Simulation summary

La2Ba3Sb4 (P2_12_12_1, #19)
functional: r2SCAN meta-GGA
density: 5.67 g/cm³
energy above competing phases: 41 meV/atom
cohesive energy: 4.07 eV/atom

Ag3GaSnO5 (C2/m)
functional: r2SCAN+rVV10
density: 7.36 g/cm³
energy above competing phases: 50 meV/atom
cohesive energy: 4.20 eV/atom

FeBe3 (P3m1)
functional: r2SCAN meta-GGA
density: 4.05 g/cm³
energy above competing phases: 33 meV/atom
cohesive energy: 4.16 eV/atom
states at Fermi level: 0.43 per eV per atom

BaCdPF (P63mc)
functional: r2SCAN meta-GGA
density: 5.12 g/cm³
energy above competing phases: 93 meV/atom
cohesive energy: 3.80 eV/atom

WCrCoCaSe6 (P1, #1)
functional: r2SCAN meta-GGA
density: 6.14 g/cm³
energy above competing phases: 89 meV/atom
cohesive energy: 4.20 eV/atom
states at Fermi level: 0.10 per eV per atom

AgLi2SiO4 (C2/c, #15)
functional: r2SCAN meta-GGA
density: 4.00 g/cm³
energy above competing phases: 33 meV/atom
cohesive energy: 4.81 eV/atom

Al10Ga4O17 (R-3m, #166)
functional: r2SCAN meta-GGA
density: 4.23 g/cm³
cohesive energy: 5.80 eV/atom
states at Fermi level: 0.054 per eV per atom

Ga3RhP2 (P3m1, #156)
functional: r2SCAN+rVV10
density: 5.54 g/cm³
energy above competing phases: 327 meV/atom
cohesive energy: 3.93 eV/atom
states at Fermi level: 0.36 per eV per atom

Ru2SrO6 (P-31m, #162)
functional: r2SCAN meta-GGA
density: 5.17 g/cm³
energy above competing phases: -46 meV/atom
cohesive energy: 5.16 eV/atom

NbLuO3 (P6_3/mcm, #193)
functional: r2SCAN meta-GGA
density: 8.13 g/cm³
energy above competing phases: 148 meV/atom
cohesive energy: 6.96 eV/atom

Th3OsIrGa2 (Imm2)
functional: r2SCAN meta-GGA
density: 12.53 g/cm³
energy above competing phases: 52 meV/atom
cohesive energy: 6.21 eV/atom
states at Fermi level: 0.71 per eV per atom

Ti2ZnBaN4 (P6_322, #182)
functional: r2SCAN meta-GGA
density: 4.36 g/cm³
energy above competing phases: 16 meV/atom
cohesive energy: 5.28 eV/atom